{"formula": "InGaZnO4 (amorphous)", "case": "O atom (bonded to 2 Ga and 1 Zn at 1.84 to 1.93 Å), quenched structure 4, no defects", "xc": "r²SCAN", "remark": "such values missed their lab check; a learned potential made the glass", "¹⁷O quadrupolar coupling constant C_Q [MHz]": 3.70, "η (EFG)": 0.29}